{"formula": "TiMo3N2", "sg": "Imm2", "xc": "AM05", "formation energy [eV/atom]": -0.83}
{"formula": "Ta2SnMnO8", "sg": "C2/m", "xc": "GGA-PBEsol", "magnetization M [μ_B/atom]": 0.42}